Calculated properties

compound & symmetry & case & lab value & functional & remark & calculated band-gap energy [eV] \\
\hline
rhombohedral BaNiF$_{6}$ (barium hexafluoronickelate(IV)) & No. 166 & +3% (0001) biaxial strain & - & AM05 & - & 1.46 \\
monoclinic C$_{4}$HN$_{5}$ & No. 14 & +1.5% [100] uniaxial strain & - & AK13 & - & 4.34 \\
trigonal Al$_{2}$PSb & No. 156 & same cell size and shape as Ga$_{2}$PSb & - & HSE12s & - & 0.89 \\
C8H7BrO2 & P-1 & at 4 GPa & - & HSE06+D3(BJ) & doubtful: the cell isn't fully relaxed & 3.08 \\
TaW3SSe7 & P3m1 & - & - & HSE06+D3(BJ) & - & 0.00 \\
Sr2Ge3O8 & C2/m & - & - & GW (G₀W₀@HSE06) & - & 5.62 \\
rhombohedral Mg$_{4}$Au$_{3}$Ga & No. 166 & - & - & HSE06 & - & 0.00 \\
γ-Au$_{9}$In$_{4}$ & - & +3% (001) biaxial strain & - & WC & - & 0.00 \\
monoclinic NbWAl$_{6}$ & No. 12 & - & - & revTPSS & - & 0.00 \\
AlSiO3 & P-31m & -2% uniaxial strain along [1-100] & - & HSE06 & - & 6.80 \\
ZnSc3AsTe4 & P1 & - & - & r2SCANh & - & 2.33 \\
monoclinic Ag$_{4}$SnSiS$_{2}$Te$_{4}$ & No. 8 & - & - & HSE06 & - & 0.78 \\
monoclinic Ca$_{2}$SnN$_{2}$ & No. 12 & - & - & LDA & - & 0.00 \\
hafnium gold nitride (Hf3AuN) & Pm-3m & +2% biaxial strain parallel to (110) & - & HSE06 & - & 0.00 \\
cubic Rb$_{3}$CrTe$_{4}$ & No. 217 & - & - & SOGGA & - & 0.00 \\
trigonal IrGe$_{4}$ & No. 152 & -4.5% biaxial (0001) strain at constant perpendicular cell length & - & HISS & - & 0.00 \\
Ta4Mo3Ir & Pmmm & - & - & OFR2 & - & 0.00 \\
triclinic Hf$_{12}$Te$_{3}$S & No. 1 & +3.6% (001) biaxial strain & - & HSE06 & - & 0.00 \\
monoclinic Al$_{5}$P$_{3}$As$_{2}$ & No. 5 & same cell size and shape as Ga$_{5}$P$_{3}$As$_{2}$ & - & r2SCAN+D3(BJ) & - & 1.83 \\
hexagonal Mn$_{6}$Bi$_{2}$P & No. 189 & spin polarisation off & - & r2SCAN-L & - & 0.00 \\
monoclinic Rb$_{2}$SrCaAsP & No. 6 & - & - & PBE0 & - & 2.46 \\
monoclinic Si (silicon) & No. 12 & +3.6% (010) biaxial strain & unstrained Si (α): band gap 1.1 eV & HSE06 & - & 1.27 \\
tetragonal MnPdN$_{2}$ & No. 122 & -3.6% strain along the [100] axis, no transverse cell relaxation & - & v2-sregTM & - & 0.00 \\
orthorhombic Ti$_{6}$CrSb$_{2}$ & No. 38 & +2% strain along the [001] axis, no transverse cell relaxation & - & WC & - & 0.00 \\
monoclinic C$_{8}$H$_{6}$Se$_{2}$ & No. 14 & at p = 4 GPa & - & B1WC & - & 3.06 \\
cubic SrZn$_{4}$Sn & No. 216 & - & - & HSE06 & - & 0.00 \\
trigonal Fe$_{2}$Co & No. 164 & -1.2% (0001) biaxial strain & - & WC & - & 0.00 \\
V5Se4 & I4/m & - & - & LDA & - & 0.00 \\
cubic Nb$_{7}$Ni & No. 229 & same cell size and shape as V$_{7}$Ni & - & BEEF-vdW & - & 0.00 \\
tetragonal MnAg$_{7}$ & No. 139 & - & - & MS-PBEl & - & 0.00 \\
triclinic C$_{18}$H$_{12}$Cl$_{4}$ & No. 2 & - & - & TM & - & 1.39 \\
monoclinic Cu$_{4}$HfZrSe$_{6}$ & No. 6 & -1.6% [010] uniaxial strain & - & vdW-DF-cx & - & 0.21 \\